First-principles data

A Cu atom occupying a Hf lattice site in HfO₄Zr (Pc) (total spin moment of 1 μB in the -2 charge state and 0 μB in the -3 charge state) was studied in r2SCAN, where its ΔQ in the one-dimensional configuration coordinate diagram (-2/-3) equals 5.51 amu^½ Å and its largest single-atom relaxation between charge states -2 and -3 equals 0.63 Å. Within HSE06, a Hg atom occupying a Si lattice site in beta-N₄Si₃ (total spin moment of 1 μB in the -3 charge state and 0 μB in the -4 charge state) (remark: it has rearranged away from the named sites; one charge is never the lowest (negative U); an unsure charge correction) is found to have a ΔQ in the one-dimensional configuration coordinate diagram (-3/-4) of 4.28 amu^½ Å and a largest single-atom relaxation between charge states -3 and -4 of 0.28 Å. Cl on C's site next to a vacancy of C in 4H-SiC (P63mc) (on the hexagonal site of C and the hexagonal site of C, net spin 1 μB at charge 0 and 0 μB at charge -1) was studied in r2SCAN, where its ΔQ in the one-dimensional configuration coordinate diagram (0/-1) equals 1.01 amu^½ Å and its largest single-atom relaxation between charge states 0 and -1 equals 0.14 Å. Pb on Hf's site in monoclinic HfO2 (P21/c) (net spin 1 μB at charge +1 and 0 μB at charge 0) was studied in HSE06, where its ΔQ in the one-dimensional configuration coordinate diagram (+1/0) equals 3.14 amu^½ Å and its largest single-atom relaxation between charge states +1 and 0 equals 0.14 Å. Within HSE06, a P atom occupying a Si lattice site adjacent to an O vacancy in quartz (O₂Si) (P3₂21) (M_tot = 0 μ_B at q = +1, M_tot = 1 μ_B at q = 0, metastable state at q = 0) is found to have a ΔQ in the one-dimensional configuration coordinate diagram (+1/0) of 5.69 amu^½ Å and a largest single-atom relaxation between charge states +1 and 0 of 0.59 Å. Within HSE06, a B atom occupying a Ga lattice site adjacent to a Ga vacancy in wurtzite GaN (P6₃mc) (total spin moment of 2 μB in the +1 charge state and 3 μB in the 0 charge state) (remark: the same atoms are lower as another defect; may be a broken-symmetry spin state; the spin is unsure) is found to have a ΔQ in the one-dimensional configuration coordinate diagram (+1/0) of 1.75 amu^½ Å and a largest single-atom relaxation between charge states +1 and 0 of 0.18 Å. Within HSE06, a substitutional N dopant in Si-I (total spin moment of 0 μB in the +1 charge state and 1 μB in the 0 charge state) is found to have a ΔQ in the one-dimensional configuration coordinate diagram (+1/0) of 4.76 amu^½ Å and a largest single-atom relaxation between charge states +1 and 0 of 0.58 Å. A Cd atom occupying a Si lattice site in zinc-blende GeSi (ordered alloy, total magnetic moment 1 μB for q = -1 and 0 μB for q = -2) was studied in HSE06, where its ΔQ in the one-dimensional configuration coordinate diagram (-1/-2) equals 1.76 amu^½ Å and its largest single-atom relaxation between charge states -1 and -2 equals 0.09 Å. P on O's site in InGaZnO4 (P2/m) (with its cations ordered, on the O site with 3 In + 1 Zn neighbours at a mean 2.12 Å, net spin 0 μB at charge +7 and 1 μB at charge +6, in a metastable form at charge +6) was studied in r2SCAN (remark: it has rearranged away from the named sites; one charge is never the lowest (negative U); an unsure charge correction), where its ΔQ in the one-dimensional configuration coordinate diagram (+7/+6) equals 4.80 amu^½ Å and its largest single-atom relaxation between charge states +7 and +6 equals 0.33 Å. Within HSE06, interstitial H near the interface of monoclinic HfO2(001) on amorphous SiO2 (0.5 Å into the amorphous SiO2 from interface 2, bonded to 1 O at charge +1, bonded to 2 Hf at charge -1) (remark: one site in one model; this method missed its lab check; includes rebonding) is found to have a ΔQ = (Σ m_i ΔR_i²)^½ between charge states +1 and -1 of 7.1 amu^½ Å. an N vacancy near the Si₃N₄/polar-Al₀.₂₅Ga₀.₇₅N interfaces (interface 2, Al₀.₂₅Ga₀.₇₅N (0001̄) (N face)/amorphous Si₃N₄, d = 3.7 Å into the Si₃N₄, site bonded to 3 Si atoms) was studied in HSE06 (remark: one site in one model; a metastable level; the glass itself may hold the carrier; includes a wider rearrangement of the stack; the defect moves or rebonds away from this site; not converged with the cell's size; this method missed its lab check; includes rebonding), where its ΔQ = (Σ m_i ΔR_i²)^½ between charge states +3 and +2 equals 16.2 amu^½ Å. A substitutional Ni dopant in diamond (C) (total spin moment of 3 μB in the -1 charge state and 2 μB in the -2 charge state) was studied in DD-r²SCAN, where its ΔQ in the one-dimensional configuration coordinate diagram (-1/-2) equals 0.95 amu^½ Å and its largest single-atom relaxation between charge states -1 and -2 equals 0.10 Å. A vacancy of P in zinc-blende InP (F-43m) (net spin 0 μB at charge +3 and 1 μB at charge +2) was studied in HSE06 (remark: one charge is never the lowest (negative U)), where its ΔQ in the one-dimensional configuration coordinate diagram (+3/+2) equals 6.98 amu^½ Å and its largest single-atom relaxation between charge states +3 and +2 equals 0.33 Å. a vacant O site near the interface of the HfO₂/SiO₂ stack on the (110) face of Si (1.0 Å into the amorphous SiO2 from interface 2, the first interface of SiO2 with HfO2, at a site bonded to 2 Hf + 1 Si) was studied in HSE06 (remark: one site in one model; one charge is only metastable; includes a wider rearrangement of the stack; this method missed its lab check; includes rebonding), where its ΔQ = (Σ m_i ΔR_i²)^½ between charge states +2 and 0 equals 15.3 amu^½ Å. Within r2SCAN, a Te atom occupying an O lattice site in monoclinic Ga₂O₃ (O site in a shell of 4 Ga, mean radius 2.01 Å, charge states +6 and +5 with net moments of 0 μB and 1 μB respectively, the +5 state being metastable) (remark: it has rearranged away from the named sites; the same atoms are lower as another defect; one charge is never the lowest (negative U); an unsure charge correction) is found to have a ΔQ in the one-dimensional configuration coordinate diagram (+6/+5) of 4.49 amu^½ Å and a largest single-atom relaxation between charge states +6 and +5 of 0.59 Å. C in an interstitial position in wurtzite AlN (M_tot = 0 μ_B at q = +2, M_tot = 1 μ_B at q = +1, metastable state at q = +2) was studied in DD-r²SCAN, where its ΔQ in the one-dimensional configuration coordinate diagram (+2/+1) equals 3.63 amu^½ Å and its largest single-atom relaxation between charge states +2 and +1 equals 0.58 Å. Within HSE06, near-interface H interstitial in the o-Hf₀.₅Zr₀.₅O₂(100)/a-SiO₂ stack (amorphous SiO₂ layer, 2.8 Å away from interface 2, bonded to 1 oxygen when the charge is +1, and to 1 silicon and 1 zirconium when it is -1) (remark: one site in one model; a metastable level; its depth differs with its charge; this method missed its lab check; includes rebonding) is found to have a ΔQ = (Σ m_i ΔR_i²)^½ between charge states +1 and 0 of 6.2 amu^½ Å. Within HISS, Pd on Zn's site in wurtzite ZnO (P63mc) (net spin 2 μB at charge +2 and 3 μB at charge +1) is found to have a ΔQ in the one-dimensional configuration coordinate diagram (+2/+1) of 7.09 amu^½ Å and a largest single-atom relaxation between charge states +2 and +1 of 0.91 Å. Within HSE06, oxygen vacancy (V_O) in the vicinity of the SiO₂/Si(111) interface (layer: amorphous SiO₂, distance from interface 2: 3.8 Å, bonded atoms: 2 Si) (remark: one site in one model; one charge is only metastable; this method missed its lab check; includes rebonding) is found to have a ΔQ = (Σ m_i ΔR_i²)^½ between charge states +2 and 0 of 16.4 amu^½ Å. Within HSE06, interstitial H near the interface of amorphous Al2O3 on amorphous SiO2 (3.5 Å into the amorphous SiO2 from interface 2, bonded to 1 O at charge +1, bonded to 2 Al at charge -1) (remark: one site in one model; a metastable level; not converged with the cell's size; its depth differs with its charge; this method missed its lab check; includes rebonding) is found to have a ΔQ = (Σ m_i ΔR_i²)^½ between charge states +1 and 0 of 11.7 amu^½ Å. Within DD-r²SCAN, a S atom occupying an O lattice site in monoclinic O₂Zr (O site in a shell of 3 Zr, mean radius 2.09 Å, charge states +5 and +4 with net moments of 1 μB and 0 μB respectively, the +4 state being metastable) (remark: it has rearranged away from the named sites; one charge is never the lowest (negative U); an unsure charge correction) is found to have a ΔQ in the one-dimensional configuration coordinate diagram (+5/+4) of 2.35 amu^½ Å and a largest single-atom relaxation between charge states +5 and +4 of 0.15 Å. Within HISS, interstitial Ru in α-Al2O3 (R-3c) (net spin 1 μB at charge +3 and 0 μB at charge +2, in a metastable form at charge +3) is found to have a ΔQ in the one-dimensional configuration coordinate diagram (+3/+2) of 0.99 amu^½ Å and a largest single-atom relaxation between charge states +3 and +2 of 0.08 Å. Within DD-r²SCAN, a La vacancy in A-type La₂O₃ (total spin moment of 1 μB in the -2 charge state and 0 μB in the -3 charge state) (remark: one charge is never the lowest (negative U)) is found to have a ΔQ in the one-dimensional configuration coordinate diagram (-2/-3) of 3.90 amu^½ Å and a largest single-atom relaxation between charge states -2 and -3 of 0.26 Å. a near-interface interstitial H atom in the Al₂O₃-on-GaN(0001) stack (interface 1: amorphous Al₂O₃ on the (0001) Ga-terminated face of GaN, site 5.1 Å into the Al₂O₃, bonded to 1 O at q = +1, to 1 Al at q = -1) was studied in HSE06 (remark: one site in one model; a metastable level; the H stays a proton, with its electrons on the stack's own atoms; this method missed its lab check; includes rebonding), where its ΔQ = (Σ m_i ΔR_i²)^½ between charge states 0 and -1 equals 9.5 amu^½ Å. Within HSE06, an O vacancy near the interface of amorphous HfO2 on amorphous InGaZn4O7 (1.0 Å into the amorphous HfO2 from interface 1, at a site bonded to 2 Hf + 1 Zn) (remark: one site in one model; one charge is only metastable; the defect moves or rebonds away from this site; not converged with the cell's size; a lower structure may be missing; this method missed its lab check; includes rebonding) is found to have a ΔQ = (Σ m_i ΔR_i²)^½ between charge states +2 and 0 of 23.0 amu^½ Å.